First-principles data

r²SCAN gives monoclinic YSc₂In₃Te₆ (yttrium scandium indium telluride) in C2/m, #12 (remark: without LO-TO splitting) a top optical phonon of 219 cm⁻¹.
PET-MAD-S 1.6 (machine-learned potential) predicts that monoclinic GeSiSnSr₂ in Pm, #6 has an energy of formation of -0.59 eV per atom.
r2SCAN+D3(BJ) predicts that Sn3S5Se in P31m (+1.5% biaxial strain in the (0001) plane) has a volume of 24.0 Å³ per atom.
TASK predicts that monoclinic Br₂Cd₃ClSb in Pm, #6 has a theoretical band gap of 1.83 eV.